DFT results

Q: What does optB88-vdW//rev-vdW-DF2 give for an adlayer of atomic Cl on Mo/Si-terminated tetragonal MoSi2(110) (1.25 nm² cell) (remark: not checked against measurements; the surface itself rearranges)?
A: The mean formation energy per adsorbate (12.0 per nm², against Cl2(g)) is -1.46 eV.

Task: estimate the rev-vdW-DF2 result for NH/CoSi2(111) adlayer system with Si termination (lateral cell area: 1.12 nm²) (remark: not checked against measurements; the surface itself rearranges; at best metastable in rev-vdW-DF2; lies above a mixture of thinner and denser layers in rev-vdW-DF2).
Answer: mean formation energy per adsorbate (13.5 per nm², against NH3(g) and H2(g)) 0.14 eV

Task: estimate the optB88-vdW//rev-vdW-DF2 result for the CHC adlayer on the Si-terminated ZrSi2(021) surface (c < a < b) (lateral cell area: 0.92 nm²) (remark: not checked against measurements; the surface itself rearranges; lies above a mixture of thinner and denser layers in rev-vdW-DF2).
Answer: mean formation energy per adsorbate (7.6 per nm², against CH4(g) and H2(g)) 3.02 eV, mean formation energy per adsorbate (8.7 per nm², against CH4(g) and H2(g)) 3.12 eV and mean formation energy per adsorbate (10.9 per nm², against CH4(g) and H2(g)) 3.29 eV

Task: estimate the r²SCAN+rVV10//rev-vdW-DF2 result for a layer of adsorbed F atoms on Si/Ti-terminated C54 TiSi2(131) (lattice parameters a < b < c) (lateral cell area: 1.11 nm²) (remark: not checked against measurements).
Answer: mean formation energy per adsorbate (0.9 per nm², against F2(g)) -4.88 eV, mean formation energy per adsorbate (3.6 per nm², against F2(g)) -4.60 eV, mean formation energy per adsorbate (5.4 per nm², against F2(g)) -4.40 eV, mean formation energy per adsorbate (7.2 per nm², against F2(g)) -4.28 eV, mean formation energy per adsorbate (9.0 per nm², against F2(g)) -4.25 eV and mean formation energy per adsorbate (10.9 per nm², against F2(g)) -4.22 eV

Q: What does optB88-vdW//rev-vdW-DF2 give for an adlayer of atomic H on Si/Ti-terminated Ti5Si3(0001) (1.44 nm² cell) (remark: not checked against measurements)?
A: The mean formation energy per adsorbate (2.1 per nm², against H2(g)) is -1.33 eV and the mean formation energy per adsorbate (4.2 per nm², against H2(g)) is -0.94 eV.

Q: What does r²SCAN+rVV10//rev-vdW-DF2 give for an adlayer of SiH3 on Si-terminated TiSi(210) (axes b < c < a) (0.97 nm² cell) (remark: not checked against measurements)?
A: The mean formation energy per adsorbate (8.2 per nm², against SiH4(g) and H2(g)) is -0.44 eV.

Task: estimate the RPBE//rev-vdW-DF2 result for an adlayer of atomic O on Cu(111) (0.9 nm² cell) (remark: the surface itself rearranges; may be far too high, as forms that rebuild the surface were set aside).
Answer: mean formation energy per adsorbate (12.2 per nm², against O2(g)) -0.60 eV

Q: What does rev-vdW-DF2 give for adsorbed CHC on the Ni/Si-terminated (111) surface of NiSi (lateral cell area: 1.16 nm²) (remark: not checked against measurements; the surface itself rearranges; lies above a mixture of thinner and denser layers in rev-vdW-DF2)?
A: The mean formation energy per adsorbate (7.8 per nm², against CH4(g) and H2(g)) is 3.48 eV.

Q: What does rev-vdW-DF2 give for SiCl/TaSi2(10-12) adlayer system with Si termination (lateral cell area: 1.53 nm²) (remark: not checked against measurements)?
A: The mean formation energy per adsorbate (0.7 per nm², against SiH4(g), HCl(g) and H2(g)) is -1.59 eV, the mean formation energy per adsorbate (2.6 per nm², against SiH4(g), HCl(g) and H2(g)) is -1.63 eV, the mean formation energy per adsorbate (3.9 per nm², against SiH4(g), HCl(g) and H2(g)) is -1.63 eV, the mean formation energy per adsorbate (7.9 per nm², against SiH4(g), HCl(g) and H2(g)) is -1.35 eV, the mean formation energy per adsorbate (8.5 per nm², against SiH4(g), HCl(g) and H2(g)) is -1.27 eV and the mean formation energy per adsorbate (11.8 per nm², against SiH4(g), HCl(g) and H2(g)) is -0.87 eV.

Task: estimate the optB88-vdW//rev-vdW-DF2 result for an adlayer of Cp on Rh(211) (lateral cell area: 1.78 nm²) (remark: not checked against measurements).
Answer: mean formation energy per adsorbate (3.9 per nm², against CH4(g) and H2(g)) 4.44 eV and mean formation energy per adsorbate (4.5 per nm², against CH4(g) and H2(g)) 4.74 eV

Q: What does r²SCAN+rVV10//rev-vdW-DF2 give for an atomic Br adlayer on Si-terminated HfSi(210) (b < c < a) (lateral cell area: 1.07 nm²) (remark: not checked against measurements; at best metastable in rev-vdW-DF2; may be far too high, as forms that rebuild the surface were set aside)?
A: The mean formation energy per adsorbate (11.2 per nm², against Br2(g)) is -1.31 eV.

Task: estimate the r²SCAN+rVV10//rev-vdW-DF2 result for an adlayer of SiH on Sc/Si-terminated ScSi(010) (axes c < a < b) (1.16 nm² cell) (remark: not checked against measurements; the program warned about an electronic state).
Answer: mean formation energy per adsorbate (12.0 per nm², against SiH4(g) and H2(g)) -0.14 eV and mean formation energy per adsorbate (13.8 per nm², against SiH4(g) and H2(g)) -0.02 eV